According to r2SCAN, Ni incorporated on the Cd sublattice in CdIn₂O₄ [#141] (substitution level 1/4) has a lattice parameter a of 6.474 angstrom, a lattice parameter c of 9.085 angstrom, an avg. dopant–NN distance (4 neighbors) of 2.030 angstrom and an atomic volume change ΔΩ/Ω0 of -2.235 %. According to HSE06, P substituting for S in K2MoO3S [P-1] (1 in 4) has a computed largest eigenvalue gap in the neighborhood of the Fermi level of 1.595 eV, a computed gap between the highest occupied and lowest unoccupied levels of 1.556 eV, a total spin magnetic moment of the cell of 1 μ_B and a largest atomic spin magnetic moment of 0.441 μ_B. At the r2SCAN+SOC level, NaLi₂LaP₂ [#164] shows a formation energy of -1.1 eV/atom. According to PBEsol, a (101) film of V8Sn (about 12 Å thick ({310} on the underlying cubic axes), with Si for the outermost Sn) has a computed band gap of 0.0 eV. According to r2SCAN+D3(BJ)-ATM, the neutral S vacancy (site 5 of 8) in MgCd₄Zn₃S₈ [#6] (32-atom simulation cell) has a computed largest eigenvalue gap in the neighborhood of the Fermi level of 1.858 eV and a computed gap between the highest occupied and lowest unoccupied levels of 1.858 eV. At the PBEsol level, the (101) face of Ta₅Cu₄Ge₄ [#87] (6.9 Å thin film) shows a workfunction of 4.4 eV. At the SOGGA level, Ga7Al3 [C2/m] shows an electronic density of states near the Fermi level (within about 0.2 eV) of 0.372 states/eV per atom. At the r2SCAN level, Zr incorporated on the Hf sublattice in HfTi₃Si₂C₆ [#156] (substitution level 1/4) shows a lattice parameter a of 3.288 angstrom, a lattice parameter c of 16.20 angstrom, an avg. dopant–NN distance (4 neighbors) of 2.139 angstrom and an atomic volume change ΔΩ/Ω0 of 0.168 %.